First-principles data

Calculations on CH<sub>2</sub>CO* on Mo(111) with rev-vdW-DF2 yield a closest C(ads)–Mo(surf) contact of 2.16 Å, a closest O(ads)–Mo(surf) contact of 2.02 Å, an adsorbate C–H bond length of 1.10 Å, a d(C–C) in the adsorbate of 1.40 Å and an adsorbate C–O bond length of 1.33 Å. Calculations on CH3C(C)(CH2)NH2 adsorbed on Mo/N-terminated β-Mo2N(001) with rev-vdW-DF2 yield a closest C(ads)–Mo(surf) contact of 2.15 Å, a closest N(ads)–Mo(surf) contact of 2.24 Å, a maximum C-C bond length within the adsorbate of 1.54 Å and an adsorbate C–N bond length of 1.51 Å. With rev-vdW-DF2, we obtain for CN adsorbed on Mo/Si-terminated tetragonal MoSi2(110) a closest C(ads)–Mo(surf) contact of 2.06 Å, a closest C(ads)–Si(surf) contact of 2.14 Å, a closest N(ads)–Mo(surf) contact of 2.17 Å, a closest N(ads)–Si(surf) contact of 2.19 Å and an adsorbate C–N bond length of 1.28 Å.